Formula  Space group  Case  Theory  Remark  Result
(11-20) InGaSb2 surface  P3m1, No. 156  6.7-Å-thick slab  PBEsol  -  mean nearest-neighbour (NN) spacing 2.687 Å; film thickness t from the outermost nuclear positions 5.114 Å; shortest interatomic distance 2.621 Å
(10-10) MoC surface  P6_3/mmc, No. 194  5.0-Å-thick slab  PBEsol  -  mean nearest-neighbour (NN) spacing 2.089 Å; film thickness t from the outermost nuclear positions 3.697 Å; shortest interatomic distance 2.078 Å
(1 0 0) γ-TiCu surface  -  9.4-Å-thick slab  PBE  -  mean nearest-neighbour (NN) spacing 2.577 Å; film thickness t from the outermost nuclear positions 7.708 Å; shortest interatomic distance 2.541 Å
VCrPt4  C2/m  (100) surface, 4.2 Å film  PBE  not the ground state  mean nearest-neighbour (NN) spacing 2.658 Å; film thickness t from the outermost nuclear positions 2.772 Å; shortest interatomic distance 2.640 Å
ThCr2Si2-type BaRh2As2  I4/mmm  (101) surface, 7.7 Å film  r²SCAN  -  mean nearest-neighbour (NN) spacing 2.571 Å; film thickness t from the outermost nuclear positions 6.626 Å; shortest interatomic distance 2.352 Å
(11-20) Zr2CN surface  R-3m, No. 166  6.6-Å-thick slab  PBE  -  mean nearest-neighbour (NN) spacing 2.157 Å; film thickness t from the outermost nuclear positions 4.827 Å; shortest interatomic distance 2.142 Å
(11-20) ScZnInO4 surface  R3m, No. 160  8.5-Å-thick slab  PBEsol  -  mean nearest-neighbour (NN) spacing 1.985 Å; film thickness t from the outermost nuclear positions 6.964 Å; shortest interatomic distance 1.877 Å
(11-20) WMo2C3 surface  P-6m2, No. 187  4.3-Å-thick slab  LDA  -  mean nearest-neighbour (NN) spacing 2.055 Å; film thickness t from the outermost nuclear positions 2.677 Å; shortest interatomic distance 2.012 Å
(11-20) TaSiC2 surface  R3m, No. 160  6.4-Å-thick slab  PBE  -  mean nearest-neighbour (NN) spacing 1.894 Å; film thickness t from the outermost nuclear positions 4.885 Å; shortest interatomic distance 1.800 Å
(11-20) Mg2CdZnO4 surface  R-3m, No. 166  6.1-Å-thick slab  PBEsol  -  mean nearest-neighbour (NN) spacing 2.035 Å; film thickness t from the outermost nuclear positions 4.811 Å; shortest interatomic distance 1.980 Å
(11-20) InAlPBi surface  R3m, No. 160  8.6-Å-thick slab  PBEsol  -  mean nearest-neighbour (NN) spacing 2.493 Å; film thickness t from the outermost nuclear positions 7.566 Å; shortest interatomic distance 2.328 Å
(1 0 0) WTaO4 surface  P-42_1m, No. 113  5.0-Å-thick slab  PBE  -  mean nearest-neighbour (NN) spacing 1.914 Å; film thickness t from the outermost nuclear positions 4.378 Å; shortest interatomic distance 1.851 Å
(1 0 0) FeB-type TiSi surface  Pnma, No. 62  12.9-Å-thick slab  PBEsol  -  mean nearest-neighbour (NN) spacing 2.448 Å; film thickness t from the outermost nuclear positions 11.30 Å; shortest interatomic distance 2.365 Å
(1 1 0) MnFe surface  P4/mmm, No. 123  10.3-Å-thick slab  PBEsol  doubtful  mean nearest-neighbour (NN) spacing 2.350 Å; film thickness t from the outermost nuclear positions 8.464 Å; shortest interatomic distance 2.319 Å
ScInSe3  P3m1, No. 156  2D sheet, layer count 3  PBE+D3(BJ)  -  mean nearest-neighbour (NN) spacing 2.592 Å; height difference Δz between the highest and lowest atoms 25.99 Å; average interlayer spacing 9.646 Å
(0 1 0) HfZrO4 surface  Pc, No. 7  10.6-Å-thick slab  PBE  -  mean nearest-neighbour (NN) spacing 2.021 Å; film thickness t from the outermost nuclear positions 10.27 Å; shortest interatomic distance 1.978 Å
(0 1 0) PdNiGe2 surface  P2_1/m, No. 11  3.5-Å-thick slab  PBEsol  -  mean nearest-neighbour (NN) spacing 2.398 Å; film thickness t from the outermost nuclear positions 2.680 Å; shortest interatomic distance 2.359 Å
PdSn4  -  thin (110)-oriented layer, t ≈ 8 Å, outermost Sn atoms replaced with Al  PBEsol  -  mean nearest-neighbour (NN) spacing 2.671 Å; height difference Δz between the highest and lowest atoms 6.983 Å; distance from a substituted site to the nearest host atom in the film 2.526 Å
(1 1 0) L10 MnGa surface  -  3.8-Å-thick slab  PBE  -  mean nearest-neighbour (NN) spacing 2.654 Å; film thickness t from the outermost nuclear positions 2.147 Å; shortest interatomic distance 2.654 Å
beta-brass (CuZn)  -  (1 1 0) surface, 8.2-Å-thick slab  PBEsol  -  mean nearest-neighbour (NN) spacing 2.520 Å; film thickness t from the outermost nuclear positions 6.521 Å; shortest interatomic distance 2.510 Å
(11-20) Al2NP surface  R3m, No. 160  6.9-Å-thick slab  PBEsol  -  mean nearest-neighbour (NN) spacing 1.976 Å; film thickness t from the outermost nuclear positions 6.335 Å; shortest interatomic distance 1.826 Å
(0 1 0) Ba2AlAs surface  Amm2, No. 38  5.1-Å-thick slab  PBE  -  mean nearest-neighbour (NN) spacing 2.951 Å; film thickness t from the outermost nuclear positions 3.655 Å; shortest interatomic distance 2.614 Å
CsCl-type CsI  Pm-3m  (110) surface, 15.9 Å film  PBEsol  -  mean nearest-neighbour (NN) spacing 3.874 Å; film thickness t from the outermost nuclear positions 12.75 Å; shortest interatomic distance 3.845 Å
(1 1 1) bcc Ta surface  -  7.6-Å-thick slab  PBEsol  -  mean nearest-neighbour (NN) spacing 2.686 Å; film thickness t from the outermost nuclear positions 6.038 Å; shortest interatomic distance 2.606 Å
(11-20) RbCd4As3 surface  R-3m, No. 166  8.9-Å-thick slab  PBEsol  -  mean nearest-neighbour (NN) spacing 2.742 Å; film thickness t from the outermost nuclear positions 7.307 Å; shortest interatomic distance 2.567 Å
(1 1 0) face-centered cubic Al surface  -  9.9-Å-thick slab  PBEsol  -  mean nearest-neighbour (NN) spacing 2.783 Å; film thickness t from the outermost nuclear positions 8.378 Å; shortest interatomic distance 2.774 Å
wurtzite GaAs  P63mc  (10-10) surface, 17.5 Å film  PBE  -  mean nearest-neighbour (NN) spacing 2.464 Å; film thickness t from the outermost nuclear positions 15.72 Å; shortest interatomic distance 2.390 Å
ScSbSeTe2  R3m, No. 160  2D sheet, layer count 2  PBE+D3(BJ)  -  mean nearest-neighbour (NN) spacing 2.880 Å; height difference Δz between the highest and lowest atoms 16.77 Å; average interlayer spacing 9.873 Å
NbP  I41md  (110) surface, 4.7 Å film  PBE  -  mean nearest-neighbour (NN) spacing 2.498 Å; film thickness t from the outermost nuclear positions 3.801 Å; shortest interatomic distance 2.461 Å
(1 1 1) Nb surface  Im-3m, No. 229  4.8-Å-thick slab  PBEsol  -  mean nearest-neighbour (NN) spacing 2.561 Å; film thickness t from the outermost nuclear positions 3.301 Å; shortest interatomic distance 2.501 Å
(10-11) tr3-CaSi2 surface  -  9.7-Å-thick slab  PBEsol  -  mean nearest-neighbour (NN) spacing 2.578 Å; film thickness t from the outermost nuclear positions 7.355 Å; shortest interatomic distance 2.360 Å
(0001) Te-I surface  -  13.9-Å-thick slab  PBE  -  mean nearest-neighbour (NN) spacing 2.808 Å; film thickness t from the outermost nuclear positions 11.11 Å; shortest interatomic distance 2.731 Å